Q: What does PET-OMAD-S (machine-learned potential) give for ordered TiSi0.75Ge0.25 in #10?
A: The volume is 14 Å^3/atom.